{"compound": "Cs₃K₃CaBr₈", "space_group": "R3̄m, No. 166", "method": "r2SCAN+rVV10", "distance to the next valence band [eV]": 0.00}
{"compound": "Tl₂BaCeSe₄", "space_group": "P2/m, No. 10", "method": "r2SCAN + spin-orbit coupling", "valence spin splitting [meV]": 0.00, "valence spin splitting coefficient α [eV Å]": 0.00, "conduction spin splitting [meV]": 0.00, "conduction spin splitting coefficient α [eV Å]": 0.00}
{"compound": "Gd3O4Cl", "space_group": "Cmcm", "method": "DFT-r2SCAN", "Neel temperature [K]": 6.0, "mean field temperature [K]": 14, "Curie Weiss temperature [K]": -25}
{"compound": "Y2AgO2", "space_group": "I4/mmm", "method": "DFT-r2SCAN", "resistivity times mean free path along worst axis [×10⁻¹⁶ Ω m²]": 986}
{"compound": "PbCd(CO₃)₂", "space_group": "R3̄, No. 148", "method": "r2SCAN shifted to the HSE06 gap", "onset of direct absorption at 1 per μm [eV]": 5.40, "calculated onset above band gap [eV]": 0.47, "onset of direct absorption at 10 per μm [eV]": 5.70, "direct absorption at 589 nm [per μm]": 0.00, "efficiency of an ideal solar cell 0.5 μm thick by direct absorption [%]": 0.0}
{"compound": "KLu5S8", "space_group": "C2/m", "method": "r2SCAN+rVV10", "electron density of states mass [m_e]": 0.75, "effective density of conduction states at 300 K [per cm³]": 1.6e+19, "distance to the next conduction band [eV]": 0.52, "hole mass [m_e]": 0.99, "hole density of states mass [m_e]": 1.4, "effective density of valence states at 300 K [per cm³]": 4e+19}
{"compound": "LaCu₅Zn₇", "space_group": "Imm2, No. 44", "method": "DFT-r2SCAN", "states at the Fermi level [per eV per atom]": 0.48}
{"compound": "MgAg2", "space_group": "I4/mmm", "method": "DFT-r2SCAN", "field gradient Vzz (Mg) [×10²¹ V/m²]": 0.25, "field gradient's asymmetry (Mg)": 0.00, "quadrupole coupling size (Mg) [MHz]": 1.19, "highest NQR line (Mg) [MHz]": 0.357, "field gradient Vzz (Ag) [×10²¹ V/m²]": -1.87, "field gradient's asymmetry (Ag)": 0.00}
{"compound": "ScPS", "space_group": "Pnma, No. 62", "method": "DFT-r2SCAN", "field gradient Vzz (S) [×10²¹ V/m²]": 1.77, "field gradient's asymmetry (S)": 0.63, "quadrupole coupling size (S) [MHz]": 2.98, "highest NQR line (S) [MHz]": 1.59}
{"compound": "Ca₂Au₃", "space_group": "Immm, No. 71", "method": "DFT-r2SCAN", "plasma frequency [eV]": 5.10, "rms Fermi velocity [×10⁵ m/s]": 7.72, "resistivity times mean free path [×10⁻¹⁶ Ω m²]": 15.7, "lowest plasma frequency [eV]": 4.58, "highest plasma frequency [eV]": 5.94, "resistivity times mean free path along best axis [×10⁻¹⁶ Ω m²]": 12.0}
{"compound": "Ba₂Sr₅B₄S₁₃", "space_group": "C2/c, No. 15", "method": "DFT-r2SCAN", "distance to the next valence band [eV]": 0.00}
{"compound": "YAg₃Se₃", "space_group": "R3̄, No. 148", "method": "DFT-r2SCAN", "electrons per atom (filled shells, Ag 4d)": 9.8, "band centre from the valence band top (filled shells, Ag 4d) [eV]": -3.64, "electrons per atom (filled shells, Y 4d)": 1.8, "electrons per atom (filled shells, Se 4p)": 4.8, "band centre from the valence band top (filled shells, Se 4p) [eV]": -2.64}